We ran PBEsol ΔSCF on r²SCAN+rVV10 geometries on a surface Ru atom (bonded to O and 9 Ru, and to Br of the adsorbate; 1.1 Å below the adsorbate-free surface's top heavy atom; one of 2 alike) beside intact adsorbed TiBr4 on Ru(0001)-(2×2) with 0.25 ML of O in hcp sites (coverage 0.99 per nm²) (remark: its lab check passed, but had no case like this; partly dissociated, with a bond stretched by over 18%; at best metastable, as a reacted form is lower; a bond of the surface opens) and found that its Ru 3d5/2 core-level binding energy (CLBE, Fermi-level reference, aligned to one measured peak) is 280.11 eV and its Ru 3d5/2 chemical shift referenced to the substrate's own Ru 3d5/2 line is 0.11 eV.